First-principles data

According to DFT-r2SCAN, intermetallic MnFeGa [Pnma] has a mean formation energy of a set of vacancies of 1.64 eV.
At the DFT-r2SCAN level, intermetallic Mn5Ga [Cmmm] shows a mean formation energy of a set of vacancies of 1.39 eV.
At the DFT-r2SCAN level, V2Si [Pnma] shows a mean formation energy of a set of vacancies of 2.24 eV.
At the DFT-r2SCAN level, Fe6AlGe (iron aluminum germanide) [P4/mmm] shows a mean formation energy of a set of vacancies of 1.50 eV.
According to DFT-r2SCAN, PuCoSi2 (plutonium cobalt silicide) [P2_1/m] has a mean formation energy of a set of vacancies of 2.05 eV.
At the DFT-r2SCAN level, ScTa2Al4 [I4/mmm] shows a mean formation energy of a set of vacancies of 2.64 eV.
According to DFT-r2SCAN, Mn2Co3Si (manganese cobalt silicide) [P-3m1] has a mean formation energy of a set of vacancies of 1.82 eV.
According to DFT-r2SCAN, intermetallic CaFe4Al8 [I4/mmm] has a mean formation energy of a set of vacancies of 1.87 eV.
At the DFT-r2SCAN level, intermetallic UAl5 [Cmmm] shows a mean formation energy of a set of vacancies of 0.99 eV.
At the DFT-r2SCAN level, intermetallic VPd2 [Immm] shows a mean formation energy of a set of vacancies of 1.79 eV.
According to DFT-PBEsol, Sc3Ni2Si3 (scandium nickel silicide) [Cmcm] has a mean formation energy of a set of vacancies of 2.11 eV.
According to DFT-r2SCAN, Y3NiSi3 (yttrium nickel silicide) [Imm2] has a mean formation energy of a set of vacancies of 1.60 eV.
At the DFT-r2SCAN level, intermetallic Fe5Co6Al [Immm] shows a mean formation energy of a set of vacancies of 1.92 eV.
At the DFT-r2SCAN level, intermetallic Y2MgNi2 [P4/mbm] shows a mean formation energy of a set of vacancies of 1.30 eV.
According to DFT-r2SCAN, GdCo2Si2 (gadolinium cobalt silicide) [I4/mmm] has a mean formation energy of a set of vacancies of 2.45 eV.
According to DFT-r2SCAN, intermetallic Sc4Ag3In [R-3m] has a mean formation energy of a set of vacancies of 1.30 eV.